Compound	Symmetry	System	Theory	Result
GeO<sub>8</sub>Si<sub>2</sub>Sn	P1	-	PBEsol	mean electron mass 0.69 electron masses
AlGa<sub>2</sub>P<sub>3</sub>	-	film with its surfaces parallel to the (010) planes, around 12 Å thick, {110} surface in the parent cubic setting	revPBE	ionization potential 5.4 eV